First-principles data

At the GGA-PBEsol level, indium atoms randomly occupying copper lattice sites in Cu (Fm-3m, no. 225) (defect-to-lattice-site ratio 25.0:100) (remark: the lattice partly rebuilt itself on relaxing; a cell changed shape, which a film might not allow) shows a typical nearest-neighbor distance d(In–In) of 2.96 Å, a typical d<sub>NN</sub>(In→Cu) of 2.60 Å and a typical nearest-neighbor distance d(Cu–Cu) of 2.45 Å.